At the ωB97X-D3(BJ) level, gaseous Co(CO)2(NO)(NMe3)⁺ (doublet, cation of: dicarbonyl(nitrosyl)(trimethylamine)cobalt) shows a ρ_spin per CO ligand (Hirshfeld) of 0.01, a nitrosyl ligand spin population (Hirshfeld) of -0.82 and a NMe3 Hirshfeld spin population of 0.06.